Ta/Ru(0001) (single adatom, 1.5% biaxial tensile strain) by transition-state theory on r2SCAN+rVV10 (remark: not checked against measurements) => hop frequency per pathway in the easiest direction at 25 °C 1600 s⁻¹, hop frequency per pathway in the easiest direction at 100 °C 110000 s⁻¹, hop frequency per pathway in the easiest direction at 250 °C 1.3e+07 s⁻¹, hop frequency per pathway in the easiest direction at 400 °C 1.9e+08 s⁻¹
single Ta atom adsorbed on Cu(111) at a biaxial strain of −3% by transition-state theory on r2SCAN+rVV10 (remark: not checked against measurements; only a scale, as the barrier is under 3 kT) => hop frequency per pathway in the easiest direction at 25 °C 3.6e+11 s⁻¹, hop frequency per pathway in the easiest direction at 100 °C 4.8e+11 s⁻¹, hop frequency per pathway in the easiest direction at 250 °C 6.5e+11 s⁻¹, hop frequency per pathway in the easiest direction at 400 °C 7.7e+11 s⁻¹
isolated In adatom on Al(110) by transition-state theory on r2SCAN+rVV10 (remark: this method missed its lab check on barriers) => hop frequency per pathway in the easiest direction at 25 °C 140000 s⁻¹, hop frequency per pathway in the easiest direction at 100 °C 3.8e+06 s⁻¹, hop frequency per pathway in the easiest direction at 250 °C 1.6e+08 s⁻¹, hop frequency per pathway in the easiest direction at 400 °C 1.3e+09 s⁻¹